Computed values

Crystal  Symmetry  System  Theory  Result
Ni8MnAlO8(BO3)2  Pm  -  DFT-HSE06  calculated least direct gap 1.22 eV; density 5.55 g/cm³; energy above competing phases 42 meV/atom
chalcopyrite ZnGeAs2  I-42d  (100) surface  r2SCAN+rVV10  surface energy 0.94 J/m2
monoclinic NbCuSiSb  No. 3  -  r2SCAN+rVV10  volume 18.6 Å³/atom
orthorhombic LiBaInP2  No. 26  -  HSEsol  volume 23.1 Å³/atom